1. TaNb5W4Al2 [I4mm, no. 107]: r2SCAN meta-GGA formation energy -0.1 eV per atom
2. Mg3PtGa3Ge2 [P-62m, no. 189]: r2SCAN meta-GGA density of states within about 0.2 eV of the Fermi level 0.165 states/eV per atom
3. AsTaO4 [P-4m2, no. 115]: mBJ (remark: doubtful) mean electron effective mass 1.11 electron masses
4. InAl6P7 [R3m], +2% uniaxial strain along [11-20]: TPSSh computed smallest direct gap 2.670 eV
5. BaMg2P2O8 [P-3, no. 147], -1% biaxial strain in the (0001) plane: DFT (PBEsol) (remark: doubtful) hole mass (harmonic mean over directions) 5.325 m_e
6. Ti3S4SeTe [P3m1, no. 156]: HSE12 computed band gap 0.0 eV
7. SrNiRuGe2 [I-4m2, no. 119], +1.6% biaxial strain in the (100) plane: r2SCAN-L volume 19 Å³ per atom
8. CrMoPAs3 [Cm, no. 8]: DFT (PBEsol) density of states within about 0.2 eV of the Fermi level 0.339 states/eV per atom
9. Ba2CoB2O6 [R-3m, no. 166], +3.6% biaxial strain in the (0001) plane, other dimensions held: HSEsol net magnetic moment 0.3 μB per atom
10. Ca2Pb4Se3S3 [P2/m, no. 10]: SevenNet-l3i5 (machine-learned potential) (remark: without LO-TO splitting) highest zone-center phonon frequency 222 cm⁻¹
11. K2ZnSe2 [Ibam, no. 72], on the lattice of K2MnSe2: r2SCAN meta-GGA shear modulus (Hill average) 10.87 GPa, Young's modulus (Hill average) 27.48 GPa, Poisson's ratio (Hill average) 0.264, longitudinal speed of sound in a polycrystal 3.217 km/s, transverse speed of sound in a polycrystal 1.823 km/s
12. FeCoSi [Pnma, no. 62], +2.4% biaxial strain in the (010) plane, other dimensions held: PBEsol+DMFT largest lasting moment of a d shell in the paramagnet 0.997 μB, largest instantaneous moment of a d shell 1.943 μB, mass enhancement of the quasiparticles 2.062